Calculated properties

Formula  Symmetry  System  Functional  Result
HfZrZn4  Immm  -  r2SCAN  density of states within about 0.2 eV of the Fermi level 0.602 states/eV per atom
A15 Cr3Si  -  +3% (001) biaxial strain  AM05  density of states within about 0.2 eV of the Fermi level 0.719 states/eV per atom; energy relative to the unstrained cell 32.53 meV/atom; mean in-plane stress, positive in tension 15.15 GPa